optB88-vdW//rev-vdW-DF2 run on CO adsorbed on the Ru(10-15) surface precovered with 14.8 × 10^14 O atoms/cm², 1.35 nm² cell (remark: the same calculation in rev-vdW-DF2 missed its lab check on clean surfaces; the search may have missed a lower arrangement of the layer) finished: energy of adsorption (negative = exothermic) = -1.20 eV, change in adsorbate binding energy from the clean surface (positive = weakened, negative = strengthened) = 0.83 eV